## unsupported (111) nanosheet comprising 5 cationic layers of m-HfO₂ (P21/c), 4 O adsorbed as peroxide per 49 Å² cell on each surface
r²SCAN+rVV10 results
remark: not checked against measurements
mean bond distance from surface O to its 3 nearest-neighbor cations: 2.05 Å
mean net Bader charge of surface O coordinated to 3 metal atoms: -1.27 e
mean bond distance from surface O to its 4 nearest-neighbor cations: 2.22 Å
mean net Bader charge of surface O coordinated to 4 metal atoms: -1.35 e
mean bond length of peroxide O bound to 1 cation (at the surface): 2.05 Å
mean Bader charge of peroxide O bound to 1 cation (at the surface): -0.56 e

## a free-standing (011) film of 8 cation layers cut from polar orthorhombic (Pca21) Hf0.5Zr0.5O2, polar axis c, Hf and Zr in alternate planes, bare, faces named by its polarization as cut
r²SCAN+rVV10 results
remark: not checked against measurements; the film left that phase as it relaxed, and what it became depends on the search
mean bond length of oxygen with 3 cation neighbours on the positively polarised face: 2.15 Å
mean Bader partial charge on oxygen atoms bridging 3 cations at the face toward which the polarization points: -1.31 e